{"compound": "ordered Sn0.5Si0.5", "space_group": "Pmma, no. 51", "system": "(100) slab, hydrogen-terminated film, 10.5 Å thick", "method": "DFT (PBE)", "centre-to-centre vertical distance between the film's highest and lowest atoms other than hydrogen [Å]": 8.637, "minimum pair distance r_min (H atoms omitted) [Å]": 2.369}
{"compound": "AgCu2Sn", "space_group": "Cmcm, no. 63", "system": "(001) slab, film thickness 4.4 Å", "method": "DFT (r2SCAN)", "surface energy [J/m^2]": 0.90}
{"compound": "ilmenite-type lithium tantalate", "space_group": "R-3, no. 148", "method": "DFT (PBE)", "theoretical minimum vertical band gap [eV]": 4.558, "measured": "LiTaO3 (R3c): smallest direct gap 4.9 eV (298 K)"}
{"compound": "Sn3SeTe2", "space_group": "P-3m1, no. 164", "system": "(11-20) slab, film thickness 4.5 Å", "method": "DFT (PBEsol)", "remark": "doubtful: it includes the strain energy of another functional's geometry", "surface energy [J/m^2]": 0.32}